Calculated properties

With DFT (PBEsol), we obtain for In2Ga2AlAs5 in No. 44 a lowest optical phonon frequency at Γ (imaginary shown as negative) of 45.06 cm^-1.

Calculations on a neutral Mo vacancy in MoP in P3m1 (36-atom cell, P-rich) with PET-MAD-S 1.6 (machine-learned potential) yield an energy of formation of 0.36 eV.

Calculations on the (010) Ge2STe surface in No. 8 (6.0-Å-thick slab) with WC yield a conduction band minimum below the vacuum level of 4.15 eV.

Calculations on the (111) CaF2-type CoSi2 surface (9.2-Å-thick slab) with DFT (PBEsol) yield an electronic DOS in a window of about ±0.2 eV centered on the Fermi energy of 0.687 states/eV per atom.